Simulation summary

PBEsol on r2SCAN+rVV10 geometries predicts that perovskite-type BaZrO3 co-doped on the Zr sublattice with 1 Sc and 1 Ta per 8 formula units (lowest-energy configuration found, zero stress, space group P4/mmm, pseudocubic axes with a ≤ b ≤ c) (remark: not checked against measurements; its symmetry isn't settled) has a site-averaged aa component of the O Born effective charge tensor of -2.95 e, a mean O BEC along b of -2.95 e and a ⟨Z*cc⟩ of O of -2.93 e.
RPBE//rev-vdW-DF2 predicts that SiHCl3* dissociation into SiCl3* and H* on Si-terminated Mo3Si(110) with 14.8 preadsorbed F atoms per nm² (surface cell area 1.35 nm²) (remark: the surface itself rearranges; the layer rearranges into a higher form than its reference, and a lower one may exist; the layer rearranges into a lower form than its reference; the layer has a lower arrangement that the search missed; counts from the reactant's rearranged layer; the top may be too high, as its layer is in a higher form than the reactant's; may include a further rebuilding of the surface; the barrier may be too low, as DFT didn't follow the whole path) has a reverse activation barrier from the separately adsorbed products of 1.36 eV.
DD-PBE0 on HSE06 geometries predicts that a vanadium-on-Al substitution in wurtzite AlN (charge -1, spin 3/2, about C1 symmetry, nucleus: Al with 4 N at 1.83 to 1.91 Å, 3.11 Å from the atom with the most spin) (remark: the isotropic part lacks core polarization) has a ²⁷Al isotropic hyperfine coupling constant of 6.19 MHz and an axial part b of the aluminum-27 hyperfine interaction (A∥ = A_iso + 2b) of -0.52 MHz.
transition-state theory on HSE06-D3(BJ)//r2SCAN+rVV10 predicts that the reaction H* + H* → H2(g) (recombinative desorption) at facing atoms of two dimer rows (Ge-H and Ge-H) on H-terminated Ge(001)-(2×1) (2.56 nm² surface cell) (remark: r2SCAN+rVV10 missed its lab check on barriers) has a log10[k(300 °C)/s⁻¹] of -4.8, a log10[k(400 °C)/s⁻¹] of -2.1 and a log10[k(500 °C)/s⁻¹] of 0.0.